According to DFT-HSE06, a Pb-on-Cu substitution in LaCuZr₂N₄ [P2₁/m] (1/4 substitution) (remark: doubtful: it includes the strain energy of another functional's geometry) has an energy of substitution of 4.31 eV. At the DFT-r2SCAN level, RhZnSn(110) [F4̄3m] (8.6 Å slab) shows a mean NN distance of 2.552 Å, a film thickness measured between the outermost atomic centers of 6.549 Å and a shortest interatomic distance of 2.511 Å. At the DFT-HSE06 level, Ti₂CuAl₃ [P6₃/mmc] shows a net magnetic moment μ of 0.30 μB/atom. At the DFT-PBEsol level, Zr substituting for Al (13-fold site) in Fe3Al2Si3 [P-1] (1 in 8) shows an energy of substitution of 1.24 eV. According to DFT-r2SCAN, an Al-on-Si substitution (site 4 of 7) in GeSi₇C₇Sn [P3m1] (1/21 substitution) has an average DOS within approximately ±0.4 eV of the Fermi level of 0.065 states/eV per atom. At the HSEsol level, Pd₈Au(100) [I4/mmm] (12.4 Å slab) shows a calculated VBM–CBM gap of 0.00 eV. At the DFT-HSE06 level, a neutral Ga vacancy (4-fold site) in Ca₂Ir₄ZnGa₃ [P4̄m2] (30-atom supercell, elemental reference states) (remark: doubtful: it includes the strain energy of another functional's geometry) shows a defect formation enthalpy ΔHf of 3.26 eV. At the HSE12 level, CaYRh₄Sn₂ [P6̄m2] shows a calculated VBM–CBM gap of 0.00 eV. According to rMS-RPBEl, a Bi-on-Ge substitution in Cu₂GeSe₃ (copper germanium selenide) [P31m] (1/6 substitution) has an average DOS within approximately ±0.4 eV of the Fermi level of 0.388 states/eV per atom. At the HISS level, a neutral Pd vacancy (site 3 of 4) in PtPd₉Au₂ [P4/mmm] (24-atom simulation cell) shows an average DOS within approximately ±0.4 eV of the Fermi level of 0.894 states/eV per atom. According to DFT-r2SCAN, Ga₆PAs₅(100) [C2] (6.0 Å slab) has a γ_surf of 0.77 J m-2. At the HSE12s level, Sr₂CaNAs [Imma] shows a calculated largest spacing between adjacent energy levels near the Fermi level of 1.123 eV and a calculated ε(lowest unoccupied) − ε(highest occupied) of 1.123 eV. At the DFT-r2SCAN level, neutral Mg on the Ga site in ordered Mg₀.₅Zn₀.₅GaAlO₄ [Imm2] (28-atom simulation cell) shows a total spin magnetic moment of the cell of 0.999 Bohr magnetons and a largest atomic spin magnetic moment of 0.142 Bohr magnetons. According to DFT-HSE06, the (10-10) surface of Cs2ScCoBr6 [P-3m1] (13.1 Å film) has an E_vac − E_CBM of 2.05 eV. According to PBEsol+DMFT, the (10-11) surface of Fe2Sb3 [R-3c] (7.8 Å film) has a calculated VBM–CBM gap of 0.00 eV. According to MACE-MPA-0 (machine-learned potential), a neutral Al vacancy in Sm3AlC [Pm-3m] (40-atom cell, from the pure elements) has a defect formation enthalpy ΔHf of 2.16 eV.